Computed values

pristine Mo(110), Cl atom (bonded to 3 Mo of the surface; one of 2 alike) of the adsorbed product of the step SiH2Cl* → SiH2* + Cl* (earlier: SiH2Cl2 dissociates at its bond to Cl), θ = 0.89 nm⁻² by r2SCAN on r2SCAN+rVV10 geometries (remark: the product may have lower forms) -> net Bader charge of the chlorine atom in the ground state -0.63 e, atoms-in-molecules (AIM) charge on Cl with the core vacancy present and its charge counted -0.11 e, number of electrons gained by the adsorbate on core-hole formation from Bader analysis, which overestimates the charge transfer 0.53, max–min spread in initial-state Cl 2p3/2 chemical shifts among like atoms 0.06 eV
fluorine-passivated Si(100)-2×1 surface with a single F on every dimer atom, Cl atom (in Cl2HSi; bonded to Si; one of 2 alike) of reacted SiHCl3 (split into Cl2FHSi (with F from the slab, with no bond to the surface) and Cl (on Si)), θ = 0.85 nm⁻² by r2SCAN on r2SCAN+rVV10 geometries (remark: other products may be lower) -> net Bader charge of the chlorine atom in the ground state -0.73 e, atoms-in-molecules (AIM) charge on Cl with the core vacancy present and its charge counted 0.06 e, number of electrons gained by the adsorbate on core-hole formation from Bader analysis, which overestimates the charge transfer 0.10
pristine Rh(111), Cl atom (bonded to Nb, and to Rh of the surface; one of 2 alike) of intact adsorbed NbCl5, θ = 1.01 nm⁻² by r2SCAN on r2SCAN+rVV10 geometries (remark: at best metastable, as a reacted form is lower) -> net Bader charge of the chlorine atom in the ground state -0.48 e, atoms-in-molecules (AIM) charge on Cl with the core vacancy present and its charge counted -0.01 e, number of electrons gained by the adsorbate on core-hole formation from Bader analysis, which overestimates the charge transfer 0.73
pristine Ir(111), Cl atom (in Cl3Ge; bonded to Ge) of reacted GeCl4 (split into Cl3Ge (on Ir) and Cl (on Ir)), θ = 0.98 nm⁻² by r2SCAN on r2SCAN+rVV10 geometries (remark: other products may be lower; a charge-transfer final state, so the main line may lie higher) -> atoms-in-molecules (AIM) charge on Cl with the core vacancy present and its charge counted 0.06 e, number of electrons gained by the adsorbate on core-hole formation from Bader analysis, which overestimates the charge transfer 0.74
clean β-Si3N4(0001) slab, Cl atom (bonded to Si of the surface) of reacted SiMe3Cl (split into C3H8Si (on N and Si), H (on N) and Cl (on Si)), θ = 0.67 nm⁻² by r2SCAN on r2SCAN+rVV10 geometries (remark: the surface is metastable, as it has a lower form; other products may be lower) -> net Bader charge of the chlorine atom in the ground state -0.75 e, atoms-in-molecules (AIM) charge on Cl with the core vacancy present and its charge counted 0.01 e, number of electrons gained by the adsorbate on core-hole formation from Bader analysis, which overestimates the charge transfer 0.21
bare NiSi(010), in the setting Pnma, whose b is the shortest axis, Cl atom (bonded to Si, and to Ni of the surface) of intact adsorbed SiH3Cl, coverage 0.89 per nm² by r2SCAN on r2SCAN+rVV10 geometries (remark: the thin slab distorts; the surface is metastable, as it has a lower form; partly dissociated, with a bond stretched by over 18%; at best metastable, as a reacted form is lower) -> net Bader charge of the chlorine atom in the ground state -0.64 e, atoms-in-molecules (AIM) charge on Cl with the core vacancy present and its charge counted -0.04 e, number of electrons gained by the adsorbate on core-hole formation from Bader analysis, which overestimates the charge transfer 0.65
pristine NiAl (110) facet, Cl atom (bonded to Mo, and to Al of the surface; Cl-Mo 2.46 Å, Cl-surface Al 2.31 Å; one of 2 alike) of intact adsorbed MoOCl4, θ = 1.08 nm⁻² by r2SCAN on r2SCAN+rVV10 geometries (remark: may be in another magnetic state; at best metastable, as a reacted form is lower) -> net Bader charge of the chlorine atom in the ground state -0.70 e, atoms-in-molecules (AIM) charge on Cl with the core vacancy present and its charge counted -0.09 e, number of electrons gained by the adsorbate on core-hole formation from Bader analysis, which overestimates the charge transfer 0.61, max–min spread in initial-state Cl 2p3/2 chemical shifts among like atoms 0.06 eV
hydroxyl-covered monoclinic ZrO2(-111) with a bridging OH density of 4.5 × 10¹⁴ cm⁻², Cl atom (in Cl3Hf; bonded to Hf) of the adsorbed product of the step O-H* + HfCl4 → O-HfCl3* + HCl, θ = 0.75 nm⁻² by r2SCAN on r2SCAN+rVV10 geometries (remark: the product may have lower forms) -> net Bader charge of the chlorine atom in the ground state -0.66 e, atoms-in-molecules (AIM) charge on Cl with the core vacancy present and its charge counted 0.09 e, number of electrons gained by the adsorbate on core-hole formation from Bader analysis, which overestimates the charge transfer 0.23
pristine W(110), Cl atom (in ClSi; bonded to Si) of reacted SiCl4 (split into ClSi (on W) and 3 × Cl (on W)), θ = 0.88 nm⁻² by r2SCAN on r2SCAN+rVV10 geometries (remark: other products may be lower) -> net Bader charge of the chlorine atom in the ground state -0.75 e, atoms-in-molecules (AIM) charge on Cl with the core vacancy present and its charge counted -0.08 e, number of electrons gained by the adsorbate on core-hole formation from Bader analysis, which overestimates the charge transfer 0.88
AuAl2 (space group Fm-3m), interstitial Cl, most stable site, Cl next to 4 Al and 1 Au, host Au displaced off the lattice sites by r²SCAN -> Cl Bader charge -1.07 e, chlorine atomic volume V from Bader partitioning 25.2 Å³
pristine RuAl (110) facet, Cl atom (in BCl2; bonded to B, and to Ru of the surface; one of 2 alike) of reacted BCl3 (split into BCl2 (on Ru) and Cl (on Al and Ru)), θ = 1.00 nm⁻² by r2SCAN on r2SCAN+rVV10 geometries (remark: other products may be lower) -> net Bader charge of the chlorine atom in the ground state -0.62 e, atoms-in-molecules (AIM) charge on Cl with the core vacancy present and its charge counted -0.06 e, number of electrons gained by the adsorbate on core-hole formation from Bader analysis, which overestimates the charge transfer 0.69
bare CoSi2(111) slab whose topmost trilayer is Si–Co–Si, Cl atom (in Cl2In; bonded to In, and to Si of the surface) of reacted InCl3 (split into Cl2In (on Co and Si) and Cl (on Co and Si)), θ = 0.91 nm⁻² by r2SCAN on r2SCAN+rVV10 geometries (remark: other products may be lower) -> net Bader charge of the chlorine atom in the ground state -0.71 e, atoms-in-molecules (AIM) charge on Cl with the core vacancy present and its charge counted -0.07 e, number of electrons gained by the adsorbate on core-hole formation from Bader analysis, which overestimates the charge transfer 0.51
(10-10) surface of AlN with one OH group bound to each outermost aluminum atom and one hydrogen atom to each outermost nitrogen atom, Cl atom (bonded to Hf; one of 4 alike) of intact adsorbed HfCl4, θ = 1.08 nm⁻² by r2SCAN on r2SCAN+rVV10 geometries (remark: the surface is metastable, as it has a lower form) -> net Bader charge of the chlorine atom in the ground state -0.62 e, atoms-in-molecules (AIM) charge on Cl with the core vacancy present and its charge counted 0.10 e, number of electrons gained by the adsorbate on core-hole formation from Bader analysis, which overestimates the charge transfer 0.13, max–min spread in initial-state Cl 2p3/2 chemical shifts among like atoms 0.16 eV
bare α-Al2O3(0001), Cl atom (bonded to Ta; Cl-Ta 2.44 Å) of intact adsorbed TaCl5, coverage 0.73 per nm² by r2SCAN on r2SCAN+rVV10 geometries -> net Bader charge of the chlorine atom in the ground state -0.54 e, atoms-in-molecules (AIM) charge on Cl with the core vacancy present and its charge counted 0.08 e, number of electrons gained by the adsorbate on core-hole formation from Bader analysis, which overestimates the charge transfer 0.27
added chlorine atom in amorphous TaN, in one cell, at the highest saddle of the easiest endless path, with nearby atoms Ta 2.29, Ta 2.32, N 2.46, N 2.50, N 2.58, Ta 2.63 Å away by r²SCAN (remark: a learned potential made the glass) -> net Bader charge of the chlorine atom -0.71 e, approximate partial molar volume of chlorine (per atom) 28.6 Å³, Δr_max over all host atoms (found for N) 1.90 Å
bare Ge(100), with buckled dimers (p(2×2)), Cl atom (in Cl2HSi; bonded to Si; one of 2 alike) of reacted SiHCl3 (split into Cl2HSi (on Ge) and Cl (on Ge)), coverage 0.78 per nm² by r2SCAN on r2SCAN+rVV10 geometries (remark: other products may be lower) -> net Bader charge of the chlorine atom in the ground state -0.76 e, atoms-in-molecules (AIM) charge on Cl with the core vacancy present and its charge counted -0.02 e, number of electrons gained by the adsorbate on core-hole formation from Bader analysis, which overestimates the charge transfer 0.34